Calculated properties

- a shorted capacitor of wurtzite Al0.67Sc0.33N (0001) on Pt(111) and under Zr-ended ZrN(111), 8 cation planes thick, ordered alloy with zigzag chains of the rarer cation, fcc Pt and rock-salt ZrN strained to fit the film, abrupt single-domain model: PBEsol with a finer k-mesh on r2SCAN+rVV10 geometries (remark: not checked against measurements) areal energy difference ΔE/A (polarised up minus polarised down) 2.01 J m⁻²
- short-circuited TiN(111)/Pca2_1-ZrO₂(001)/TiN(111) heterostructure with each electrode terminated by its Ti plane, 8 cation planes thick, rock-salt TiN strained to fit the film, abrupt single-domain model, polarization counted from cubic fluorite, with 1/2 O added and 1/2 H added for each outermost cation at its top interface: r2SCAN+rVV10 (remark: not checked against measurements) areal energy difference ΔE/A (polarised up minus polarised down) -0.28 J m⁻², V_top for equally stable P↑ and P↓ states (first order) 0.29 V
- a shorted capacitor of polar (Pca21) ZrO2 (111) between Ru(0001) electrodes, 6 cation planes thick, hcp Ru strained to fit the film, abrupt single-domain model, polarization counted from cubic fluorite, with 1/2 F added for each outermost cation at its top interface: r2SCAN+rVV10 (remark: not checked against measurements) areal energy difference ΔE/A (polarised up minus polarised down) -0.36 J m⁻², V_top for equally stable P↑ and P↓ states (first order) 0.48 V
- a shorted capacitor of polar (Pca21) Hf0.5Zr0.5O2 (001) between Mo(110) electrodes, 8 cation planes thick, ordered alloy, bcc Mo strained to fit the film, abrupt single-domain model, polarization counted from cubic fluorite, with Mo in place of all the outermost cations and 1 O added for each outermost cation at its top interface: RPBE on r2SCAN+rVV10 geometries (remark: not checked against measurements; an energy is sensitive to spin) areal energy difference ΔE/A (polarised up minus polarised down) -0.89 J m⁻²
- short-circuited TaN(111)/Pca2_1-Hf₀.₅Zr₀.₅O₂(001)/TaN(111) heterostructure with each electrode terminated by its Ta plane, 8 cation planes thick, ordered alloy, rock-salt TaN strained to fit the film, abrupt single-domain model, polarization counted from cubic fluorite, with 1/2 O removed and 1/2 N added for each outermost cation at its top interface: spin-polarized r2SCAN+rVV10 on geometries relaxed without spin (remark: not checked against measurements; an electrode reconstructed) areal energy difference ΔE/A (polarised up minus polarised down) 0.82 J m⁻²
- ferroelectric orthorhombic (Pca2_1) Hf₀.₅Zr₀.₅O₂(111) sandwiched between short-circuited Pt(111) electrodes, 6 cation planes thick, ordered alloy, fcc Pt strained to fit the film, abrupt single-domain model, polarization counted from cubic fluorite, with 1 O added for each outermost cation at its top interface: PBEsol on r2SCAN+rVV10 geometries (remark: not checked against measurements; an electrode reconstructed; an energy is sensitive to the k-mesh) areal energy difference ΔE/A (polarised up minus polarised down) -0.30 J m⁻²